First-principles data

rev-vdW-DF2 predicts that the band of the N-C stretch of CH3 bonded to N (mixed with the C-C stretch of CH3 bonded to C; 2 modes per cell) at the reacting site after the step O-H* + O-Hf(NEtMe)3* → (O)2Hf(NEtMe)2* + HNEtMe (earlier: Hf(NEtMe)4 binds at O-H and loses NEtMe as HNEtMe) on amorphous SiO2 surface carrying 4.1 × 10¹⁴ OH/cm² (1.5 nm² cell) (remark: not checked against measurements; one small patch, and a learned potential made the glass; the product may have lower forms) has an infrared intensity I_⊥ (per cell, field perpendicular to the surface plane) of 140 km/mol.

r²SCAN+rVV10 predicts that the band of the Si-O stretch of OH bonded to Si (mixed with the motion of the slab's own bonds; one mode per cell) on OH-modified Si(111) with one Si–OH bond at every surface Si atom (1.2 nm² cell) (remark: not checked against measurements; this method's intensities are noisy on Si and Ge, and weak ones by twofold or more; an idealized termination) has an infrared intensity I_⊥ (per cell, field perpendicular to the surface plane) of 350 km/mol.